Computed values

Task: estimate the r2SCAN+rVV10 result for a neutral Se vacancy in Hg5Se4S (R3m) (site 3a at 0 0 0.15, Se-rich) (remark: ends as Hg on Se's site beside a vacancy of Hg).
Answer: formation energy E_f 1.4 eV

Task: estimate the r2SCAN+U result for the neutral point defect v_{O} in AlWO4 (C2/m, No. 12) (under O-rich conditions, 4i site with fractional coordinates 0.38, 0, 0.22) (remark: may be in an excited spin state).
Answer: formation energy E_f 5.7 eV